First-principles data

Crystal, Case, Functional, Remark, Shortest bond length between an S atom of the adsorbate and an Mo atom of the surface [Å], Largest change in sulfur-hydrogen bond length on adsorption [Å]
"EtSH adsorbed on Mo(110), with half a layer of O in threefold hollows (2×1)", "coverage 0.89 per nm², intact", r2SCAN+rVV10, "at best metastable, as a reacted form is lower in r2SCAN+rVV10", 2.45, 0.016
H₂S on bare beta-Mo₂N(001), "coverage 0.69 per nm², intact", r2SCAN+rVV10, "the surface is metastable, as it has a lower form; at best metastable, as a reacted form is lower in r2SCAN+rVV10; a bond of the surface opens", 2.49, 0.023